Calculated properties

cubic cobalt antimonide (CoSb3) (space group Im-3, cubic), temperature: 300; Boltzmann equation in r2SCAN; r2SCAN Boltzmann-equation mean phonon linewidth relative to frequency at 300 K: 0.40 %; coherence fraction κ_C/(κ_P + κ_C) at 300 K from r2SCAN BTE calculations: 2.00 %